crystal & space group & theory & remark & ω$_{max}$(Γ) [cm-1] \\
\hline
GdRuO4 & P-1 & r²SCAN & without LO-TO splitting & 756 \\